Simulation summary

At the ωB97X-D3(BJ) level, an intermediate in the gas-phase ligand-exchange reaction Ti(CH3)3I + Al(CH3)3 → Ti(CH3)4 + Al(CH3)2I (singlet state, off-pathway, with both old and new bonds present) shows an Al-I bond distance (bond that forms during the reaction) of 2.62 angstrom and an Al-I MBO (bond formed on reaction) of 0.59.
According to r²SCAN on HSE06 geometries, Hf on In's site next to Zn on In's site in bixbyite In2O3 (Ia-3) (charge +1, spin 1/2, on the In site with 6 O at a mean 2.19 Å and the In site with 6 O at a mean 2.19 Å, about C1 symmetry, nucleus: O with 1 Zn at 2.06 Å and 3 In at 2.24 to 2.34 Å, 2.6 Å from the atom with the most spin) (remark: a lower, rearranged state exists; in a test radical the isotropic part was over 25% off the all-electron value) has an a_iso(¹⁷O) of -56.2 MHz and a uniaxial hyperfine constant b of the oxygen-17 nucleus (A∥ = a + 2b) of -50.6 MHz.